Calculated properties

crystal & symmetry & system & functional & remark & result \\
\hline
oxygen vacancy occupied by one hydrogen atom in amorphous InGaZnO4 (quench rate 3 K/ps) & - & charge state -1, H bonded to two Zn atoms (1.66 and 1.76 Å), closest O 2.66 Å away from H & r2SCAN & a learned potential made the glass; this method's wavenumbers just missed their lab check & highest harmonic wavenumber of H 1442 cm-1; Bader charge of H -0.45 e \\
3-atom Ir cluster on the hydroxylated α-Al2O3(0001) surface (bridging OH density 15.3 nm⁻²) & - & prior to any reaction with the substrate & PBEsol & the same calculation in r2SCAN+rVV10 missed its lab check; the flat form isn't level & energy of the heaped or upright form less the flat-lying form -0.56 eV \\
tetragonal YC2 & I4/mmm & r2SCAN-relaxed structure & LAK & - & ballistic conductance per area (across the (001) plane) 0.825 ×10¹⁵ S/m²; ballistic conductance per area (across the (100) plane) 0.653 ×10¹⁵ S/m²; ballistic conductance per area (across the (110) plane) 0.601 ×10¹⁵ S/m²; ballistic conductance per area (across the (101) plane) 0.706 ×10¹⁵ S/m²; ballistic conductance per area (across the (111) plane) 0.644 ×10¹⁵ S/m² \\
β-Si3N4 (0001) with surface densities of 6.0 nm⁻² for NH2 and 6.0 nm⁻² for NH & - & Al atom (bonded to 3 C, and to N of the surface) of intact adsorbed AlEt3, at a coverage of 0.67/nm² & PBEsol ΔSCF on r²SCAN+rVV10 geometries & not checked against measurements & core-level Al 2p3/2 binding-energy shift (relative to Al bonded to 3 C in gaseous AlEt3) -3.17 eV \\
wurtzite-type AlN & - & no applied stress or strain & PBEsol & - & lattice constant a 3.113 Å; lattice constant c 4.983 Å \\
N-adsorbed hcp Ru(10-10) surface with one N adatom per surface cell & - & terminated with the top layer 0.78 Å above the second layer, surface cell area 92 Å² & r²SCAN + Boltzmann transport & this method missed its lab check & diffuseness 1 - p of electron scattering (share of drift momentum lost, 0 if specular) 0.726; added resistivity times thickness per surface of a thick film (averaged over current directions) 4.91 μΩ cm nm; added resistivity times thickness per surface of a thick film (current along [1-210]) 6.30 μΩ cm nm; added resistivity times thickness per surface of a thick film (current along [0001]) 3.52 μΩ cm nm; diffuse-scattering cross-section per defect 25.1 Å²; rise in resistivity times thickness over the clean surface's, scaled to one defect per nm² 1.70 μΩ cm nm \\
polar orthorhombic (Pca21) HfO2 with La on 6.25% of the cation sites and compensating vacancies on 1.56% of the O sites & - & (001) film at +3% biaxial strain, one quasi-random Hf30La2O63 cell, single domain, axis 1 the long one and 3 along the polarization as counted from fluorite & LDA & not checked against measurements & piezoelectric constant e33 -2.43 C/m²; piezoelectric constant e31 -3.41 C/m²; piezoelectric constant e32 -2.11 C/m²; piezoelectric constant e15 -0.77 C/m²; piezoelectric constant e24 0.31 C/m² \\
low quartz (SiO2) & - & Au replacing Si (Au_Si), charge state -3 & r2SCAN & - & Bader charge of O (one atom 3.1 Å from the defect's centre) -1.63 e; Bader charge of O (one atom 3.3 Å from the defect's centre) -1.62 e; Bader charge of Si (one atom 3.3 Å from the defect's centre) 3.17 e; Bader charge of O (one atom 3.4 Å from the defect's centre) -1.62 e; Bader charge of O (one atom 3.7 Å from the defect's centre) -1.62 e; Bader charge of Si (mean over 2 atoms 3.7 Å from the defect's centre) 3.21 e \\
gas-phase reaction NbCl5(OMe2) → NbCl5 + Me2O & - & - & r²SCAN-D4//PBE0-D3(BJ) & not checked against measurements & bond dissociation enthalpy at 298 K 68.5 kJ/mol \\
hexagonal WC & P-6m2 & free-standing [10-10] NW (diameter 0.97 nm), 36-atom W18C18 repeat unit & r2SCAN & - & mean change in bond length on relaxing from the ideal cut -2.8 %; largest distance between nuclei across the wire 8.9 Å \\
zinc-doped tetragonal ZrO2 (space group P42/nmc) with Zn on 3.12% of its cation sites and compensating vacancies on 1.56% of its O sites & - & relaxed lattice parameters and positions (zero stress), one Zr31ZnO63 SQS, no configurational averaging & r2SCAN & the same calculation in r2SCAN+rVV10 missed its lab check & mean static permittivity (at fixed strain) 53.4; lowest principal static permittivity (at fixed strain) 18.9; middle principal static permittivity (at fixed strain) 68.1; highest principal static permittivity (at fixed strain) 73.3 \\
the gas-phase dissociation InMe3(PH3) → InMe2(PH3) + CH3 & - & - & ωB97M-V//ωB97X-D3(BJ) & not checked against measurements & bond dissociation energy at 0 K 2.81 eV \\
Mn-doped Σ5 (310)[001] symmetric tilt grain boundary in bcc Mo & - & sitting substitutionally on Mo positions, solute excess counted as 1.27 solute atoms per nm² & PBEsol + Landauer transport & the same calculation in r2SCAN missed its lab check on pure metals' clean boundaries; the functionals differ widely on the added resistance; what a magnetic solute adds depends strongly on the functional; the functionals differ on the solute's moment; may not be converged & specific resistance added to the clean boundary's 0.047 fΩ m²; specific resistance 0.685 fΩ m²; mean electron reflection probability 46.4 %; Landauer conductance per area 0.6779 ×10¹⁵ S/m² \\
N2 adsorbed on Ni(111) & - & - & optB88-vdW//rev-vdW-DF2 & the same calculation in rev-vdW-DF2 missed its lab check on binding energies & harmonic free energy of adsorption at 10 Pa (200 °C) 0.55 eV; harmonic free energy of adsorption at 10 Pa (300 °C) 0.76 eV; harmonic free energy of adsorption at 10 Pa (400 °C) 0.98 eV \\
dissociation step *CH2CCHCCH2 → *CH2CCH + *CH2C on the (111) facet of Al3Sc terminated by both Al and Sc & - & - & harmonic transition-state theory on r²SCAN+rVV10//rev-vdW-DF2 & the same calculation in rev-vdW-DF2 missed its lab check on barriers & log10 of the forward rate constant in s⁻¹ (200 °C) 1.5; log10 of the forward rate constant in s⁻¹ (300 °C) 3.7; log10 of the forward rate constant in s⁻¹ (400 °C) 5.2; log10 of the backward rate constant in s⁻¹ (300 °C, per site at unit coverages) 4.4 \\
amorphous In-Ga-Zn oxide (In:Ga:Zn = 3:1:2) & - & O atom (bonded to 2 In and 1 Zn at 1.97 to 2.11 Å), defect-free, quenched sample 7 & LAK on r²SCAN geometries & such values missed their lab check; a learned potential made the glass & quadrupole coupling C_Q of ¹⁷O 4.08 MHz \\